crystal & space group & theory & result & measured \\
\hline
cuprite cuprous oxide & - & r2SCAN+rVV10 & ρ 6.28 g cm⁻³; cohesive energy 4.19 eV per atom & density 6.1047 g/cm³ (cuprite, 299 K, X-ray density), cohesive energy 3.8 eV per atom (heat of atomization of crystalline solid) \\
KMgCl3 & Pnma & r2SCAN+rVV10 & elastic shear modulus 18 GPa; elastic modulus 47 GPa & - \\